Simulation summary

PBEsol gives Si4As7N (R3) a cell volume per atom of 17 Å³/atom.